Task: estimate the r2SCAN result for ScNi (Pnma).
Answer: interband ε2 (0.5 eV) 57, interband ε2 (0.75 eV) 51, interband ε2 (1 eV) 38, interband ε2 (1.25 eV) 30, interband ε2 (1.5 eV) 22 and interband ε2 (2 eV) 19